Simulation summary

DFT-LDA predicts that ReFe2Al (space group F-43m, cubic) (lattice fixed to that of MnFe2Al) has an average vF of 2.220 10⁵ m/s and a spin polarisation of the electronic states near the Fermi level of -48.14 %. GGA-PBEsol gives AgZnIn2 (space group R-3m, rhombohedral) (+1.2% (0001) biaxial strain) (remark: doubtful) an average vF of 9.584 10⁵ m/s. SG4 predicts that V2Cu (space group Fmmm, orthorhombic) (+2.4% biaxial (001) strain at constant perpendicular cell length) has an average vF of 3.143 10⁵ m/s, a strain-induced change in total energy of 15.98 meV per atom and an average of the two in-plane principal stresses (tension taken as positive) of 8.440 GPa. r²SCAN gives tetragonal CsO2 (+2.4% (001) biaxial strain) an average vF of 0.899 10⁵ m/s, a strain-induced change in total energy of 3.409 meV per atom and an average of the two in-plane principal stresses (tension taken as positive) of 1.169 GPa. r²SCAN predicts that In2Pb (space group Fm-3m, cubic) has an average vF of 7.647 10⁵ m/s. HSE predicts that Ti2ZnGa (space group P4/mmm, tetragonal) (+3.6% biaxial (001) strain at constant perpendicular cell length) (remark: doubtful) has an average vF of 5.267 10⁵ m/s. DFT-LDA gives B2 IrAl (space group Pm-3m, cubic) (under uniaxial strain of -0.75% in the [001] direction) (remark: doubtful) an average vF of 3.876 10⁵ m/s. r²SCAN gives RuIr3 (space group Pm-3m, cubic) (lattice fixed to that of FeIr3) (remark: doubtful) an average vF of 6.914 10⁵ m/s. DFT-LDA predicts that CrMo3 (space group Fm-3m, cubic) (5 GPa) (remark: doubtful) has an average vF of 3.668 10⁵ m/s. HSE gives HfSe (space group P63/mmc) (remark: doubtful) an average vF of 6.867 10⁵ m/s. GGA-PBEsol predicts that Mn2FeAl (space group Fm-3m) (remark: not the ground state) has an average vF of 1.290 10⁵ m/s and a maximum spin magnetic moment on a single atom of 2.464 μ_B. r²SCAN gives Hf2InN (space group R-3m, rhombohedral) (under uniaxial strain of +1% in the [11-20] direction) (remark: doubtful) an average vF of 4.762 10⁵ m/s. vdW-DF-cx gives LiAg3 (space group Pm-3m) an average vF of 10.06 10⁵ m/s, a shear modulus (VRH average) of 29.35 GPa, a Young's modulus (Voigt–Reuss–Hill average) of 78.83 GPa, an elastic tensor component C11 of 101.5 GPa, an elastic tensor component C12 of 74.72 GPa and an elastic tensor component C44 of 49.33 GPa. TASK gives CuBiSb (space group I4mm) (on the lattice of CuInSb) (remark: doubtful) an average vF of 9.853 10⁵ m/s. GGA-PBEsol gives Mn2FePb (space group P4/mmm, tetragonal) an average vF of 1.862 10⁵ m/s. GGA-PBEsol gives LuCo (space group Cmcm, orthorhombic) an average vF of 1.798 10⁵ m/s. v2-sregTM predicts that FePtNi2 (space group P4/mmm) (remark: doubtful) has an average vF of 3.248 10⁵ m/s. TPSS predicts that LiNbPt2 (space group P4/mmm, tetragonal) (remark: doubtful) has an average vF of 5.467 10⁵ m/s. DFT-LDA gives TiSe (space group P63/mmc, hexagonal) (remark: doubtful) an average vF of 2.518 10⁵ m/s. HSE predicts that PtCu3 (space group Pm-3m) (+1% biaxial strain in the (110) plane) (remark: doubtful) has an average vF of 8.433 10⁵ m/s. GGA-PBEsol gives CsCl-type MnPd (remark: not the ground state; doubtful) an average vF of 4.894 10⁵ m/s. SCAN predicts that PdIn (space group Pm-3m) (+3.6% biaxial strain in the (110) plane) (remark: doubtful) has an average vF of 10.71 10⁵ m/s. HSE12s predicts that Ti3Sn (space group Pm-3m, cubic) (remark: doubtful) has an average vF of 2.255 10⁵ m/s. GGA-PBEsol predicts that HfAlS2 (space group R-3m, rhombohedral) (remark: doubtful) has an average vF of 5.740 10⁵ m/s.